First-principles data

Q: What does harmonic transition-state theory on r²SCAN+rVV10//rev-vdW-DF2 give for CH$_{3}$CH$_{2}$OH* → CH$_{3}$CHOH* + H* on Ir(111) with 2.5 nm⁻² of preadsorbed N,N'-dimethylacetamidinate (1.61 nm² cell, Me-amd: N,N'-dimethylacetamidinate) (remark: the same calculation in rev-vdW-DF2 missed its lab check on clean surfaces' barriers; any barrier to entering the layer is left out)?
A: The log10 of the reactive sticking probability at 300 °C, assuming no blocking by the layer is -2.0.

Q: What does harmonic transition-state theory on optB88-vdW//rev-vdW-DF2 give for the reaction Ru(cymene)(tmm)* → Ru(cyclo[C(C(CH3)2)CHCHC(CH3)CHCH])(tmm)* + H* on Ru(0001) precovered with 10.1 H per nm² (1.59 nm² cell, cymene: p-cymene, tmm: trimethylenemethane) (remark: the same calculation in rev-vdW-DF2 missed its lab check on clean surfaces' barriers; the search may have missed a lower arrangement of the layer; any barrier to entering the layer is left out; may be too fast, as any rise to the separated fragments isn't counted)?
A: The log10 of the reactive sticking probability at 300 °C, assuming no blocking by the layer is 0.0.

Q: What does harmonic transition-state theory on r²SCAN+rVV10//rev-vdW-DF2 give for the reaction CH3OH* → CH3O* + H* on Mo(110) precovered with 6.2 I per nm² (1.12 nm² cell) (remark: the same calculation in rev-vdW-DF2 missed its lab check on clean surfaces' barriers; any barrier to entering the layer is left out)?
A: The log10 of the reactive sticking probability at 300 °C, assuming no blocking by the layer is -0.7.

Task: estimate the harmonic transition-state theory on rev-vdW-DF2 result for the reaction Si3H8* → SiH3SiH2* + SiH3* on Si-terminated TaSi2(10-12) precovered with 7.9 Br per nm² (1.53 nm² cell) (remark: this method missed its lab check on clean surfaces' barriers; the layer has a lower arrangement that the search missed; the surface itself rearranges; the layer rearranges into a higher form than its reference, and a lower one may exist; may include a further rebuilding of the surface; only an estimate, as no saddle converged).
Answer: log10 of the reactive sticking probability at 300 °C, assuming no blocking by the layer -26.0